According to WC, the WMo2 (001) surface [Fmmm, #69] (13.3 Å film) has a density of states within about 0.2 eV of the Fermi level of 0.769 states/eV per atom.
According to PBEsol, the (11-20) surface of Al5P3As2 [R3m] (5.9 Å film) has an ionization potential of 5.47 eV.